crystal	space group	case	method	remark	result
monoclinic HfO2	P21/c	Ti on Hf's site next to interstitial N, charge +3	r²SCAN	-	Bader charge on a single O atom at 2.4 Å from the defect centre -1.32 e; Bader charge on a single O atom at 3.1 Å from the defect centre -1.31 e; Bader charge on a single Hf atom at 3.3 Å from the defect centre 2.67 e; Bader charge on a single O atom at 3.3 Å from the defect centre -1.31 e; Bader charge on a single Hf atom at 3.5 Å from the defect centre 2.64 e; Bader charge on a single O atom at 3.7 Å from the defect centre -1.28 e
A-type La2O3	-	complex formed by a zirconium-for-lanthanum substitution and an yttrium-for-lanthanum substitution (Zr_{La}–Y_{La}), charge state -1	r²SCAN	-	Bader charge on a single O atom at 4.1 Å from the defect centre -1.43 e; avg. Bader charge (2 O sites, 4.2 Å from defect center) -1.41 e; Bader charge on a single O atom at 4.4 Å from the defect centre -1.45 e; avg. Bader charge (3 La sites, 4.5 Å from defect center) 2.08 e
α-Al2O3	-	complex formed by a magnesium-for-aluminum substitution and a lanthanum-for-aluminum substitution (Mg_{Al}–La_{Al}), charge -1, atom: O with 2 Al at 1.78 to 1.89 Å, 1 Mg at 2.00 Å and 1 La at 2.12 Å, 2.0 Å from the defect	r²SCAN	-	ground-state q_Bader(O) -1.54 e; O Bader charge variation ΔQ with respect to the perfect lattice 0.13 e
α-cristobalite SiO2(101) surface with 4.9 single silanol groups per nm²	-	surface O atom (bonded to Si, and to Si of the adsorbate; 0.3 Å below the adsorbate-free surface's top heavy atom) beside the adsorbed product of the step O-SiHMe(OEt)* + O3 → O-SiMe(OEt)(OOOH)* (earlier: SiHMe(OEt)2 binds at O-H and loses OEt as EtOH), 0.61 nm⁻² coverage	r²SCAN on r²SCAN+rVV10 geometries	the product may have lower forms	ground-state partial charge on O from Bader analysis -1.63 e; Bader charge on O in the core-hole state, including the charge of the hole -0.91 e
baddeleyite (ZrO2)	-	complex formed by a lanthanum-for-zirconium substitution and a germanium-for-zirconium substitution (La_{Zr}–Ge_{Zr}), charge state -1	r²SCAN	-	Bader charge on a single O atom at 0.9 Å from the defect centre -1.32 e; Bader charge on a single O atom at 2.0 Å from the defect centre -1.31 e; Bader charge on a single O atom at 2.3 Å from the defect centre -1.31 e; Bader charge on a single O atom at 2.6 Å from the defect centre -1.35 e; avg. Bader charge (2 Zr sites, 3.0 Å from defect center) 2.66 e; Bader charge on a single O atom at 3.0 Å from the defect centre -1.35 e